Computed values

AlCrGa14O24 (P1, No. 1) | r2SCAN (remark: the magnetic order is undecided) | total magnetic moment per atom 0.07 Bohr magnetons per atom
Ge2N3Na (Cmc2_1, No. 36) | HSE06+D3 | ΔEf -0.37 eV per atom